We ran HSEsol on Li2NbSe4V (P-6m2) and found that its computed largest Eg near the Fermi energy is 0.521 eV and its computed highest occupied to lowest unoccupied eigenvalue gap is 0.521 eV.

When rhombohedral FOSm is calculated with HLE17, the net magnetic moment μ is 1.67 μB/atom.

When As2BiCa4Mg2Sb (Cm) is calculated with GW (G0W0 from HSE06), the computed band gap Eg is 1.84 eV.

We ran DFT-r2SCAN on the (0001) Al4CoPt2 surface (R-3m) (20.3 Å film) (remark: doubtful: the average over energy may be far from the value at the Fermi level itself, and can even change the other way) and found that its electronic DOS in a window of about ±0.2 eV centered on the Fermi energy is 0.152 states/eV per atom.

When TiIrCuAl (F-43m) is calculated with DFT-PBEsol, the electronic DOS in a window of about ±0.4 eV centered on the Fermi energy is 0.652 states/eV per atom.

We ran PBEsol+DMFT on Cd2Ge4Mn3Re3 (Cmmm) and found that its max. long-lived d moment (PM state) is 3.118 μ_B and its largest instantaneous d-shell moment m_inst is 3.346 μ_B.

When In2PSb (P-4m2) is calculated with WC (remark: doubtful: it includes the strain energy of another functional's geometry), the enthalpy of mixing ΔH_mix from the F-43m end members InP and InSb is 47.91 meV/atom.

When HfO8TiW2 (Cm) is calculated with DFT-PBEsol, the ΔEf is -2.52 eV atom⁻¹.

We ran DFT-PBEsol on Cu4Sn3Bi (Pmm2) and found that its electronic DOS in a window of about ±0.4 eV centered on the Fermi energy is 0.369 states/eV per atom.

We ran PET-MAD-S 1.6 (machine-learned potential) on a neutral Sb-on-P antisite in Al3PAsSb (C2221) (24-atom cell, from the pure elements) and found that its defect formation enthalpy ΔHf is 1.15 eV.

When the neutral point defect V(As) in AsBGaSb (Pmm2) (32-atom cell) is calculated with DFT-HSE06 (remark: doubtful: a label or description may not fit the structure that was computed), the electronic DOS in a window of about ±0.4 eV centered on the Fermi energy is 0.100 states/eV per atom.

When CaIn4Zn (Cmcm) is calculated with DFT (LDA) (remark: doubtful), the electronic DOS in a window of about ±0.4 eV centered on the Fermi energy is 0.366 states/eV per atom.

We ran AM05 on the neutral point defect V(Sc) (site 1 of 2) in C4HfSc2Ta (P2/m) (32-atom cell, from the pure elements) (remark: doubtful: it includes the strain energy of another functional's geometry) and found that its defect formation enthalpy ΔHf is 8.33 eV.

When the point defect Hf(Sc) (5-fold site) in O5Sc2Zn2 (R3m) (1 in 8) is calculated with DFT-PBEsol, the computed largest Eg near the Fermi energy is 2.376 eV and the computed highest occupied to lowest unoccupied eigenvalue gap is 0.000 eV.

We ran HSEsol on CaSnZn (Pnma) and found that its computed band gap Eg is 0.00 eV.

When NiAuZn3 (P21/m) is calculated with DFT-PBEsol, the bulk modulus B0 is 140 GPa.

When CoGe4Ir3Ta4 (R3m) is calculated with DFT-r2SCAN, the mass density is 12.64 g/cm3, the average nearest-neighbor distance is 2.519 angstrom, the lattice constant a is 8.485 angstrom, the unit-cell parameter c is 10.43 angstrom, the average distance d_avg from Co to the 8 nearest atoms is 2.535 angstrom and the average distance d_avg from Ir to the 8 nearest atoms is 2.627 angstrom.

We ran rMS-RPBEl on the (100) surface of SrMgPt2Zn (I-4m2) (8.3 Å film) and found that its electronic DOS in a window of about ±0.2 eV centered on the Fermi energy is 0.501 states/eV per atom.

When the point defect Te(Sb) (site 1 of 2) in As2Ga4PSb (P3m1) (1 in 6) is calculated with DFT (LDA) (remark: doubtful: it includes the strain energy of another functional's geometry), the ΔE_sub is 0.33 eV.

We ran DFT-r2SCAN on CoCrP2 (P21/m) (remark: doubtful: it includes the strain energy of another functional's geometry) and found that its ΔEf is -0.46 eV atom⁻¹.

We ran DFT (LDA) on H2I4LaSc (C2/m) and found that its computed band gap Eg is 2.20 eV.

When TaNbO5 (C2) is calculated with DFT-HSE06, the computed largest Eg near the Fermi energy is 4.287 eV and the computed highest occupied to lowest unoccupied eigenvalue gap is 4.287 eV.

When Pd substituting for Sn in Ti2Sn (P63/mmc) (16.7% Pd) is calculated with DFT-HSE06, the electronic DOS in a window of about ±0.4 eV centered on the Fermi energy is 0.653 states/eV per atom.

When the (001) Ba2GaMg2 surface (C2/c) (11.2 Å film) is calculated with HISS, the electronic DOS in a window of about ±0.2 eV centered on the Fermi energy is 0.541 states/eV per atom.